Simulation summary

* Sc2Cr2Se3S3 (space group R3): r²SCANh r2SCANh band gap 1.14 eV, offset of the lowest direct bandgap above the fundamental bandgap with the r2SCANh hybrid functional 0.30 eV
* Zr<sub>4</sub>InC<sub>3</sub> (space group R-3m): DFT-r2SCAN ΔH<sub>f</sub> -0.9 eV per atom
* WNiP<sub>2</sub> (space group P6<sub>3</sub>/mmc): DFT-r2SCAN net spin moment 0.0 Bohr magnetons per atom
* MgHgCd<sub>2</sub>Te<sub>4</sub> (space group C2): r²SCAN+rVV10 net spin moment 0.0 Bohr magnetons per atom
* LiLuNiSn (space group F-43m): r²SCAN+rVV10, averaged at 300 K average hole effective mass 0.30 m0
* Sb<sub>3</sub>O<sub>3</sub>(BO<sub>3</sub>) (space group P6<sub>3</sub>/m): DFT-r2SCAN (remark: without LO-TO splitting) top zone-centre optical mode 1294 cm⁻¹
* CaMg<sub>2</sub>Pd<sub>4</sub> (space group I4/mmm): DFT-r2SCAN volume 18 Å³ per atom
* NaTaO<sub>2</sub> (space group P-6m2): DFT-r2SCAN crystallographic density D<sub>x</sub> 9.00 g cm⁻³, decomposition energy (negative if stable) 31 meV/atom, atomisation energy per atom 6.11 eV per atom